{"compound": "Mo2Au", "space_group": "I4/mmm", "system": "at 10 GPa", "method": "LAK", "mean density of states in a window of roughly ±0.2 eV centred on E_F [states/eV per atom]": 0.623, "Fermi velocity averaged over the Fermi surface [10⁵ m/s]": 5.989}
{"compound": "EuGe2-type BaSi2", "system": "under biaxial strain of +0.75% in the (11-20) plane", "method": "N12-SX", "mean density of states in a window of roughly ±0.2 eV centred on E_F [states/eV per atom]": 0.213, "Fermi velocity averaged over the Fermi surface [10⁵ m/s]": 6.801}
{"compound": "CrB3", "space_group": "R-3m", "system": "on the lattice of WB3", "method": "SCAN", "remark": "doubtful: the average over energy may be far from the value at the Fermi level itself, and can even change the other way", "mean density of states in a window of roughly ±0.2 eV centred on E_F [states/eV per atom]": 0.397}
{"compound": "PtCoFe", "space_group": "P6_3/mmc", "system": "under 1.5 GPa", "method": "PBEsol+SOC", "mean density of states in a window of roughly ±0.2 eV centred on E_F [states/eV per atom]": 0.545, "largest on-site spin moment [μ_B]": 2.755, "maximum absolute m_orb over all atomic sites [μ_B]": 0.093}
{"compound": "Ir2PtGe4", "space_group": "R-3m", "method": "DFT (LDA)", "mean density of states in a window of roughly ±0.2 eV centred on E_F [states/eV per atom]": 0.368}
{"compound": "Cu3NaS2", "space_group": "R-3m", "method": "DFT (LDA)", "mean density of states in a window of roughly ±0.2 eV centred on E_F [states/eV per atom]": 0.104}
{"compound": "MoTa2SiC4", "space_group": "P3m1", "method": "PBEsol+SOC", "mean density of states in a window of roughly ±0.2 eV centred on E_F [states/eV per atom]": 0.531}
{"compound": "BiNi3", "space_group": "I4/mmm", "method": "DFT (LDA)", "mean density of states in a window of roughly ±0.2 eV centred on E_F [states/eV per atom]": 0.863, "Fermi velocity averaged over the Fermi surface [10⁵ m/s]": 3.340}
{"compound": "2H-NbS2", "space_group": "P6_3/mmc", "system": "uniaxial strain ∥ [1-100]: +1.5%", "method": "MS1", "mean density of states in a window of roughly ±0.2 eV centred on E_F [states/eV per atom]": 0.898}
{"compound": "Ga2Zr6SO", "space_group": "Fm-3m", "method": "TM", "mean density of states in a window of roughly ±0.2 eV centred on E_F [states/eV per atom]": 0.706}
{"compound": "AgTi", "space_group": "Pm-3m", "system": "using the TiCo cell parameters", "method": "EV93", "mean density of states in a window of roughly ±0.2 eV centred on E_F [states/eV per atom]": 1.568, "Fermi velocity averaged over the Fermi surface [10⁵ m/s]": 2.815}
{"compound": "CdY2GaO", "space_group": "P4/mmm", "method": "WC", "mean density of states in a window of roughly ±0.2 eV centred on E_F [states/eV per atom]": 0.470}
{"compound": "Bi2SnMg", "space_group": "P4/mmm", "method": "DFT-PBEsol", "remark": "doubtful", "mean density of states in a window of roughly ±0.2 eV centred on E_F [states/eV per atom]": 0.525, "Fermi velocity averaged over the Fermi surface [10⁵ m/s]": 7.792}
{"compound": "RuCoAs", "space_group": "F-43m", "method": "DFT-PBEsol", "mean density of states in a window of roughly ±0.2 eV centred on E_F [states/eV per atom]": 1.342, "Fermi velocity averaged over the Fermi surface [10⁵ m/s]": 3.416, "spin polarisation of the electronic states near the Fermi level [%]": -27.03, "arithmetic mean of the Voigt and Reuss shear moduli [GPa]": 50.24, "VRH Young's modulus [GPa]": 139.8, "elastic modulus C11 [GPa]": 319.8}
{"compound": "Zr2NaCl6", "space_group": "P-31m", "system": "using the NaTi2Cl6 cell parameters", "method": "DFT-HSE06", "mean density of states in a window of roughly ±0.2 eV centred on E_F [states/eV per atom]": 0.855}
{"compound": "ZnO", "space_group": "Pm-3m", "method": "DFT-r2SCAN", "mean density of states in a window of roughly ±0.2 eV centred on E_F [states/eV per atom]": 0.043}
{"compound": "Ta4TiVFe2", "space_group": "P4/mmm", "method": "DFT-PBEsol", "mean density of states in a window of roughly ±0.2 eV centred on E_F [states/eV per atom]": 0.738}
{"compound": "In3Rh4Sc", "space_group": "R-3m", "method": "DFT-PBEsol", "remark": "doubtful: the average over energy may be far from the value at the Fermi level itself, and can even change the other way", "mean density of states in a window of roughly ±0.2 eV centred on E_F [states/eV per atom]": 0.517}
{"compound": "PbZr2B", "space_group": "R-3m", "method": "DFT-r2SCAN", "mean density of states in a window of roughly ±0.2 eV centred on E_F [states/eV per atom]": 0.291, "Fermi velocity averaged over the Fermi surface [10⁵ m/s]": 6.458}
{"compound": "Pt4ZrHfSc2La2", "space_group": "C222", "system": "applied [100]–[001] shear of +4.5%", "method": "MGGAC", "mean density of states in a window of roughly ±0.2 eV centred on E_F [states/eV per atom]": 0.861}
{"compound": "PbP", "space_group": "P-3m1", "method": "BEEF-vdW", "remark": "doubtful: it relaxed to a cell whose proportions differ from the given one's by over 8%", "mean density of states in a window of roughly ±0.2 eV centred on E_F [states/eV per atom]": 0.567, "Fermi velocity averaged over the Fermi surface [10⁵ m/s]": 6.348}
{"compound": "Cu3AsS4", "space_group": "P-43m", "system": "under biaxial strain of -2.4% in the (001) plane", "method": "HSEsol", "mean density of states in a window of roughly ±0.2 eV centred on E_F [states/eV per atom]": 0.092}
{"compound": "SnAlLaCa", "space_group": "Amm2", "system": "using the CaLaGaSn cell parameters", "method": "AM05", "mean density of states in a window of roughly ±0.2 eV centred on E_F [states/eV per atom]": 0.586, "Fermi velocity averaged over the Fermi surface [10⁵ m/s]": 2.986}
{"compound": "Co4KRbTe4", "space_group": "C2/m", "system": "spins antiparallel between neighbouring (110) planes", "method": "DFT-r2SCAN", "mean density of states in a window of roughly ±0.2 eV centred on E_F [states/eV per atom]": 0.533, "largest on-site spin moment [μ_B]": 1.351}